Simulation summary

| formula | symmetry | system | method | remark | result |
|---|---|---|---|---|---|
| AuCuInSn3 | P3m1 | neutral Au vacancy (V(Au)) (next to 1 Au, 1 In and 6 Sn), supercell of 36 atoms | GGA-PBEsol | - | D(E) averaged from about 0.4 eV below to about 0.4 eV above EF 0.416 states/eV per atom |
| MgCu2SnSe4 | P-42m | S substituting for Se, 1 in 16 | HSEsol | doubtful: the average over energy may be far from the value at the Fermi level itself, and can even change the other way | D(E) averaged from about 0.4 eV below to about 0.4 eV above EF 0.037 states/eV per atom |
| Hf3Co6B3SiGe2 | Fmm2 | - | GGA-PBEsol | doubtful: it relaxed to a cell whose proportions differ from the given one's by over 8% | D(E) averaged from about 0.4 eV below to about 0.4 eV above EF 0.524 states/eV per atom; ΔE_mix vs. I4mm HfCo2BSi and I4mm HfCo2BGe 2.599 meV atom⁻¹ |
| TiSi | Cmmm | Nb substituting for Ti, 1 in 16 | rev-vdW-DF2 | - | D(E) averaged from about 0.4 eV below to about 0.4 eV above EF 0.601 states/eV per atom |
| CrTiHfN3 | P3m1 | neutral Cr vacancy (V(Cr)), supercell of 24 atoms | LDA | not the ground state | D(E) averaged from about 0.4 eV below to about 0.4 eV above EF 0.400 states/eV per atom; spin polarisation near the Fermi level -0.01 %; total spin magnetic moment of the cell 5.314 μB; highest spin magnetic moment among all atomic sites 1.936 μB |
| Sc3Pt7Si4 | P-1 | Zr atom occupying a Sc lattice site (Zr(Sc)) (16-fold site), 1 out of 6 | HSE | - | D(E) averaged from about 0.4 eV below to about 0.4 eV above EF 0.359 states/eV per atom |
| ScAlGe | I4/mmm | - | GGA-PBEsol | - | D(E) averaged from about 0.4 eV below to about 0.4 eV above EF 0.407 states/eV per atom |
| RhSn2 | I4/mcm | - | r2SCAN+rVV10 | - | D(E) averaged from about 0.4 eV below to about 0.4 eV above EF 0.345 states/eV per atom |
| MgNbPt2 | P4/mmm | neutral Nb vacancy (V(Nb)), supercell of 32 atoms | r²SCAN | - | D(E) averaged from about 0.4 eV below to about 0.4 eV above EF 0.463 states/eV per atom |
| Hf3TaS7Se | P3m1 | - | r2SCAN-L | - | D(E) averaged from about 0.4 eV below to about 0.4 eV above EF 0.235 states/eV per atom |
| Mg2Hf2SbAs | Cmcm | - | optB88-vdW | - | D(E) averaged from about 0.4 eV below to about 0.4 eV above EF 0.427 states/eV per atom |
| YbNi2Si2 | I4/mmm | - | BEEF-vdW | - | D(E) averaged from about 0.4 eV below to about 0.4 eV above EF 0.614 states/eV per atom |
| Sr5InGe2 | Fmmm | neutral Ge-on-In antisite (Ge(In)), supercell of 32 atoms | HSEsol | - | D(E) averaged from about 0.4 eV below to about 0.4 eV above EF 0.557 states/eV per atom |
| IrRu3Cu2 | P-3m1 | - | HSE | - | D(E) averaged from about 0.4 eV below to about 0.4 eV above EF 0.679 states/eV per atom |
| Ba3Ru2ZnO9 | P-3m1 | - | vdW-DF2 | - | D(E) averaged from about 0.4 eV below to about 0.4 eV above EF 0.639 states/eV per atom |
| Ca4Mg | Cc | neutral N interstitial (N(i)), supercell of 30 atoms | HSE | - | D(E) averaged from about 0.4 eV below to about 0.4 eV above EF 0.781 states/eV per atom |